First-principles data

wurtzite AlN with 16.7% Mg and 16.7% Ti on the cation sublattice ((0001) film, +3% biaxial strain, one Al32Mg8Ti8N48 SQS, lowest-barrier unconstrained switching path found, 48 f.u.) was studied in HSE06 on r²SCAN+rVV10 geometries, where its calculated VBM–CBM gap (at the transition state) equals 2.25 eV.

Within r2SCAN, an isolated [100] nanowire with a diameter of 0.73 nm, made of orthorhombic PdSi (Pnma) (16 atoms per unit cell, composition Pd8Si8) (remark: partly reconstructed from the ideal cut) is found to have a density of states at the Fermi level of 0.521 states/(eV atom).

Ag on Ga's site in zinc-blende GaP (F-43m) (with the pure elements as reservoirs) was studied in r²SCAN with HSE06 band edges + a polaron self-interaction correction (remark: not checked against measurements), where its formation energy for EF in the middle of the band gap equals 2.41 eV and its most stable charge state with the Fermi level at midgap equals -1 e.

The C_Si-Sc_Si complex in 4H-SiC (P63mc) (4H polytype, charge -1, C1 symmetry, local vibrational mode: the 5th highest of 5, mostly of atoms other than the defect's C, in a phonon gap) was studied in r2SCAN (remark: its lab check passed, but had no case like this), where its harmonic isotopic shift Δν relative to ¹²C on ¹³C labeling of the defect's C atom equals -1.4 cm^-1.

Within B3LYP-D4/C-PCM, the second reaction intermediate for cleavage of the Si–N bond in Si(NH2)3-NH2 (silicon nitride cluster model) by OH⁻ in aqueous solution (4 further explicit waters, etchant at 1 mol/L, associative path; at this point: adduct) is found to have a Si–N distance to the leaving group of 2.055 Å, an internuclear separation R(Si–O) of the new bond of 1.753 Å and a bond angle between the newly attached and departing groups of 177 °.

Zirconium hopping between interstitial positions in zinc-blende BAs (path: the lowest for long-range travel, charge 0) was studied in r2SCAN (remark: a doubtful electronic state; not checked against measurements), where its barrier height for migration equals 2.22 eV, its migration volume ΔVm = ∂Em/∂P equals 8.2 Å3, its strain derivative of the migration barrier for biaxial strain in the (001) plane (tensile positive), minimum over orientations equals -173 meV/%, its strain derivative of the migration barrier for biaxial strain in the (001) plane (tensile positive), maximum over orientations equals -21 meV/%, its lowest (signed) strain coefficient of the migration energy among orientations, under uniaxial tension along [110] equals -177 meV/% and its upper limit over orientations of the slope of hopping barrier versus tensile strain, uniaxial loading along [110] equals 7 meV/%.

MoS2 (2H, freestanding monolayer, 4% biaxial tension) with W in place of one Mo atom was studied in rev-vdW-DF2, where its stable charge state at midgap Fermi level equals 0.00 e.

A C atom (in a molecule with no bond to the surface; bonded to 2 H, N and C; one of 2 alike) of intact adsorbed HNEt2 on SiO2(101) (α-cristobalite, single SiOH: 4.9 nm⁻²) (areal coverage of 0.61 per square nanometer) was studied in PBEsol ΔSCF on r²SCAN+rVV10 geometries (remark: not checked against measurements; at best metastable, as a reacted form is lower), where its core-level C 1s binding-energy shift (relative to C bonded to 2 H, N and C in gaseous HNEt2) equals 0.13 eV.

Within r²SCAN on r²SCAN+rVV10 geometries, a surface In atom (bonded to 3 As, and to N of the adsorbate; 0.2 Å below the adsorbate-free surface's top heavy atom) beside the adsorbed product of the step NH3 → NH2* + H* (NH3 dissociates at a bond to H) on bare InAs(110) (coverage 0.64 per nm²) (remark: the product may have lower forms) is found to have a ground-state partial charge on In from Bader analysis of 1.04 e and an In Bader charge (core-hole state, incl. hole charge) of 1.20 e.

an O vacancy near the interface of GeO2 on Ge(110) (0.3 Å into the amorphous GeO2 from interface 1, at a site bonded to 2 Ge, Fermi level at the VBM of Ge, against O2 molecules) was studied in HSE06 (remark: one site in one model; a charge may be bound only by the small cell; not checked against measurements), where its ΔEf, charge state -2 equals 4.47 eV.

Helium hopping between interstitial positions in cubic RuSi (Pm-3m) (in a 1 bar helium atmosphere, treated as a dilute solid solution with no compound phases) was studied in PBEsol + harmonic transition-state theory on rescaled r²SCAN geometries and vibrations (remark: not checked against measurements; the barrier differs much at the rougher settings that chose the path), where its common logarithm of the permeability coefficient in atoms per metre per second at 100 °C equals -70.5, its common logarithm of the permeability coefficient in atoms per metre per second at 400 °C equals -31.7 and its common logarithm of the permeability coefficient in atoms per metre per second at 800 °C equals -13.7.

Within r²SCAN+rVV10//rev-vdW-DF2, the surface reaction CH3CH(CH3)OH_ads → CH3CH(CH2)OH_ads + H_ads on Mo(110) with 1.7 × 10¹⁴ cm⁻² of preadsorbed C6H6 (simulation cell of 1.75 nm² in the surface plane) (remark: the same calculation in rev-vdW-DF2 missed its lab check on clean surfaces' barriers) is found to have an energy barrier for the surface reaction from the adsorbed initial state of 1.01 eV.

Within HSE06, Ge on Zr's site next to Mg on Zr's site in monoclinic ZrO2 (P21/c) (charge -1, spin 1/2, about C1 symmetry, nucleus: Zr with 7 O at 2.05 to 2.31 Å, 3.64 Å from the atom with the most spin) (remark: this charge is never the stable one) is found to have a ⁹¹Zr nuclear quadrupole coupling constant (NQCC) of -30.5 MHz, an electric field gradient asymmetry parameter of 0.45, a site spin magnetisation (Voronoi-cell integration) of 0.000 electrons, a s-orbital spin population in the atom's PAW sphere of -0.001 electrons and a d-projected spin magnetization within the atom's PAW sphere of -0.001 electrons.

Within r²SCAN+rVV10, the band of the rock of CH2 bonded to C and Zn (mixed with the rock of CH3 bonded to C; one mode per cell) at the reacting site after the step ZnEt2 → ZnEt* + Et* on Ru(0001), with a quarter layer of O in hcp hollows (2×2) (1.0 nm² cell) (remark: the product may have lower forms) is found to have a participation of the named motion in the band of 74 %.

Within TASK on r²SCAN+rVV10 geometries, the short-circuited Mo(110)/Pca2_1-ZrO2(001)/Mo(110) heterostructure (10-cation-plane slab, molybdenum in the bcc structure strained in plane to fit the ferroelectric, abrupt interfaces, no domain walls, polarization taken relative to the cubic CaF2-type phase) (remark: the same calculation in HSE06 missed its lab check) is found to have a Schottky barrier for electrons ΦBn (P away from the contact) of 1.71 eV, an n-type SBH (polarization into the interface) of 1.69 eV, a hole injection barrier at the electrode from which the polarization points away of 3.40 eV and a hole injection barrier at the electrode to which the polarization points of 3.42 eV.

Within HSE06, vanadium at an interstitial site in zinc-blende SiGe (F-43m) (an ordered alloy, charge +2, spin 3/2, about Td symmetry, nucleus: V with 4 Si at 2.51 Å and 6 Ge at 2.81 to 2.82 Å, part of the defect and with the most spin) is found to have a site spin magnetisation (Voronoi-cell integration) of 2.487 electrons, a s-orbital spin population in the atom's PAW sphere of 0.020 electrons, a PAW-sphere p spin population of the atom of 0.022 electrons and a d-projected spin magnetization within the atom's PAW sphere of 2.257 electrons.

CHCHCHCHCCH(a) → CHCHCHCH(a) + CHC(a), HfN(100), Hf/N termination was studied in harmonic transition-state theory on RPBE//rev-vdW-DF2 (remark: a much lower path may exist), where its log₁₀ of the forward rate constant kf (s⁻¹) at 200 °C equals 0.8, its log₁₀ of the forward rate constant kf (s⁻¹) at 300 °C equals 3.0, its log₁₀ of the forward rate constant kf (s⁻¹) at 400 °C equals 4.5 and its common logarithm of the rate constant of the back reaction in s⁻¹ per site, at 300 °C and unit coverages equals 7.2.

Within RPBE ΔSCF on r²SCAN+rVV10 geometries, a C atom (in C5H7CuO2; bonded to O and 2 C, and to W of the surface) of the adsorbed product of the step Cu(acac)2 → Cu(acac)* + acac* on clean W(110) (areal coverage of 0.88 per square nanometer) (remark: its lab check passed, but had no case like this; the product may have lower forms) is found to have a C 1s core-level binding energy relative to EF (calibrated against one experimental peak) of 284.93 eV.

An O atom (bonded to 1 In, 1 Ga and 1 Zn; to 1 In, 2 Ga and 1 Zn without the defect; 3.93 Å from the defect) at interstitial H (charge +1; as a hydroxyl; nearest metals Ga at 2.4 Å, Zn at 2.6 Å, Ga at 2.7 Å, Ga at 2.9 Å and Zn at 3.0 Å) in amorphous In-Ga-Zn oxide (In:Ga:Zn = 1:3:2) was studied in r2SCAN (remark: such values missed their lab check; a learned potential made the glass), where its NQCC C_Q for ¹⁷O equals 2.94 MHz and its quadrupolar asymmetry parameter ηQ equals 0.28.

IrCl3* + B* → IrCl2* + BCl* on Ir(111) predosed to 21.3 B per nm² (simulation cell of 1.03 nm² in the surface plane) was studied in r²SCAN+rVV10//rev-vdW-DF2 (remark: the same calculation in rev-vdW-DF2 missed its lab check on clean surfaces' barriers; the surface itself rearranges; it may split as it lands; the saddle has no imaginary mode on a rigid slab; the layer rearranges into a higher form than its reference, and a lower one may exist; the search may have missed a lower arrangement of the layer; the barrier may be too low, as DFT didn't follow the whole path), where its activation energy relative to the separately adsorbed reactants equals 0.53 eV.

B migration by the interstitial mechanism in TiSi2 (Cmcm) (on the way B takes a site of Si and pushes that atom out, at the highest saddle for diffusion in three dimensions, B next to 3 Si and 1 Ti, host Si displaced off the lattice sites) was studied in r2SCAN, where its lower B vibrational frequency ħω normal to the jump path in a rigid host lattice equals 52 meV and its energy ħω of the higher of the two B modes transverse to the diffusion path (frozen lattice) equals 104 meV.

Within PBEsol on HSE06 geometries, Zr on Hf's site next to interstitial Cu in monoclinic HfO2 (P21/c) (charge +2, spin 1/2, about C1 symmetry) is found to have an integrated spin density summed over all Cu sites of 0.51 electrons, an integrated spin density summed over all Hf sites of -0.01 electrons, an integrated spin density summed over all O sites of 0.49 electrons and an integrated spin density summed over all Zr sites of 0.00 electrons.

Within RPBE on r²SCAN geometries, a primary Sb recoil in Sb2Te3 (tetradymite structure, PKA bonded to 6 Te, 140-atom supercell at 0 K, r2SCAN+rVV10 lattice constants, recoil direction [-0.07 1 -0.93 -0.04], 44° off the nearest bond direction, impact parameter 2.0 Å to the Sb atom 3.8 Å ahead, single trajectory at a PKA energy of 9.95 eV) (remark: not checked against measurements) is found to have an excess energy of the relaxed damaged cell over the undamaged cell of 2.55 eV.

Au on C's site in C (Fd-3m) (charge -1, spin 1, about C3v symmetry, nucleus: C with 4 C at 1.48 to 1.57 Å, 2.55 Å from the atom with the most spin, mean of 3 alike) was studied in DD-PBE0 on HSE06 geometries, where its isotropic ¹³C hyperfine coupling constant equals 5.23 MHz, its ¹³C anisotropic hyperfine parameter b (A∥ = a + 2b) equals 0.73 MHz and its site spin magnetisation (Voronoi-cell integration) equals 0.015 electrons.

A Si atom (in H2ISi; bonded to 2 H and I, and to N of the surface) of reacted SiH2I2 (split into H2ISi (on N and Si) and I (on Si)) on β-Si3N4 (0001) surface without adsorbates (areal coverage of 0.67 per square nanometer) was studied in PBEsol ΔSCF on r²SCAN+rVV10 geometries (remark: not checked against measurements; the surface is metastable, as it has a lower form; other products may be lower), where its ΔBE(Si 2p3/2) vs. Si bonded to 2 H and 2 I in SiH2I2(g) equals -0.79 eV.

Within r2SCAN, an O atom (bonded to 1 In and 2 Ga at 1.96 to 2.11 Å) in In-Ga-Zn oxide (amorphous, 3:1:1 metal atomic ratio) (no defects, quench #8) (remark: such values missed their lab check; a learned potential made the glass) is found to have a NQCC C_Q for ¹⁷O of 4.48 MHz and a quadrupolar asymmetry parameter ηQ of 0.74.

Within ωB97M-V/C-PCM//B3LYP-D4, the aqueous cleavage of the Ge-N bond of Ge(OH)3-NHGeH3 (a cluster model of germanium oxynitride) by water (3 additional explicit water molecules, pure water, associative mechanism) (remark: this method missed its lab check) is found to have a largest free energy barrier at 25 °C measured from the reactants or any preceding minimum of 57.0 kJ/mol and a log10 of the per-bond transition state theory rate in s⁻¹ at 25 °C in pure H2O of 2.8.

the reaction Rh(CH2CHCHCH2)(Cp)* → Rh(CH2CHCHCH)(Cp)* + H* on Rh(111) precovered with 12.7 H per nm² (simulation cell of 1.57 nm² in the surface plane) was studied in RPBE//rev-vdW-DF2 (remark: it binds differently on the clean surface), where its change in transition-state energy from the clean surface, with both energies relative to the gas equals 1.36 eV.

Within r²SCAN+rVV10, the band of the symmetric C-H stretch of CH3 bonded to Si (one mode per cell) at the reacting site after the step SiH3CH3(g) → SiH2CH3* + H* (at neighbouring atoms of two dimers in one row (bare Si and bare Ge)) on bare silicon (001) surface with a 2×1 reconstruction (lateral cell size 2.4 nm²) (remark: not checked against measurements; the product may have lower forms) is found to have a surface-normal component of the infrared intensity per cell of 0.2 km/mol.

Within PBEsol on r²SCAN+rVV10 geometries, a shorted capacitor of wurtzite Al0.67Sc0.33N (0001) between Mo(110) electrodes (8 cation planes thick, ordered alloy with zigzag chains of the rarer cation, bcc Mo strained to fit the film, abrupt single-domain model, with 1/3 N added for each outermost cation at its top interface, polarized away from the top interface) (remark: not checked against measurements; an electrode reconstructed) is found to have a Δ(E_CBM − EF) at the top interface relative to the stoichiometric termination of 0.10 eV.

Hf0.5Zr0.5O2:(Sc,Mo) in the polar Pca2₁ phase, on 12.5% and 6.25% of cation sites respectively (σ = 0, single SQS configuration, Hf13Zr13Sc4Mo2O64) was studied in r²SCAN+rVV10, where its direction-averaged clamped-strain static permittivity equals 24.5, its κ along the long axis a (static, fixed strain) equals 20.3, its ε22^S (static) equals 26.4 and its κ along the polar axis c (static, fixed strain) equals 26.7.

An O atom (bonded to 4 In; 2.59 Å from the defect) at an O vacancy holding two H (charge 0; as two H on metals; the missing O was bonded to 4 In; nearest metals In at 2.1 Å, In at 2.2 Å, In at 2.4 Å, In at 2.9 Å and In at 3.9 Å) in amorphous In2O3 was studied in HSE06 on r²SCAN geometries (remark: such values missed their lab check; a learned potential made the glass), where its NQCC C_Q for ¹⁷O equals 2.72 MHz.